crystal; space group; case; functional; remark; result
ScZr2Rh4Zn; R-3m; +3% biaxial strain in the (11-20) plane; r²SCAN; -; volume 16.7 Å³/atom
RbScGaF₇; Immm, no. 71; -; PBEsol; doubtful; hole mass (harmonic mean over directions) 4.772 m_e
NiPd₃; Cmmm, no. 65; on the lattice of PtPd3; r²SCAN; -; "density of states within about 0.2 eV of the Fermi level 0.880 states/eV per atom; mean Fermi velocity 3.548 10⁵ m/s; spin polarisation near the Fermi level -58.83 %; shear modulus (Hill average) 54.00 GPa; Young's modulus (Hill average) 142.3 GPa; largest spin moment on one atom 1.228 μB"
Zr2WTi2C5; R3m; -1% uniaxial strain along [0001]; PET-OMat-S (machine-learned potential); -; volume 11.3 Å³/atom
HfRh₄In₂Si; P4/mmm, no. 123; -; HSEsol; -; volume 15.2 Å³/atom
AuO₂F; C222₁, no. 20; -; r2SCAN+D3(BJ); -; "lattice constant c 4.228 Å; density 7.546 g/cm³; mean distance to the nearest neighbour 1.686 Å"
SrFe₂Se₆; P3̄1m, no. 162; -; PBEsol+SOC; doubtful: the cell's symmetry or starting geometry may have kept it from a lower structure; "density of states within about 0.2 eV of the Fermi level 0.772 states/eV per atom; largest spin moment on one atom 0.837 μB; largest orbital moment on one atom, in size 0.060 μB"
Sc₆S₂OSe₆; Imm2, no. 44; -2.4% biaxial strain in the (001) plane; HSE06; -; "calculated smallest direct gap 3.342 eV; energy relative to the unstrained cell 2.896 meV/atom; mean in-plane stress, positive in tension -0.685 GPa"
NbRu₅CoAl₅; I4̄m2, no. 119; -; PBEsol; -; volume 13.3 Å³/atom
K2NiPbO4; P2/m; no spin; r²SCAN; -; energy relative to the ferromagnetic start 1495 meV per Ni atom
Mn₃Co₄Ga; P4/mmm, no. 123; -; PBEsol+DMFT; -; "largest lasting moment of a d shell in the paramagnet 3.311 μB; largest instantaneous moment of a d shell 3.522 μB"
rutile SnO₂; -; -; PBEsol; -; hole mass (harmonic mean over directions) 1.390 m_e
In₃Ga₂P₂As₃; Imm2, no. 44; -2.4% biaxial strain in the (010) plane; HSE06; -; "calculated smallest direct gap 1.061 eV; energy relative to the unstrained cell 13.38 meV/atom; mean in-plane stress, positive in tension -4.029 GPa"
Pt5Cu3; P4/mmm; -; MACE-MPA-0 (machine-learned potential); -; "shear modulus (Hill average) 69.81 GPa; Young's modulus (Hill average) 187.4 GPa; elastic constant C11 345.7 GPa; elastic constant C12 92.71 GPa; elastic constant C13 169.0 GPa; elastic constant C33 235.0 GPa"
HfPd₉Ga₂; P4/mmm, no. 123; -; HISS; -; calculated band gap 0.00 eV
Nb₂RuCo₃; R3̄m, no. 166; +1.5% biaxial strain in the (0001) plane; PBEsol; -; volume 13.2 Å³/atom